When Sr2HfTiO6 (space group C2/m) is calculated with MACE-MPA-0 (machine-learned potential), the bulk elastic modulus is 164 GPa.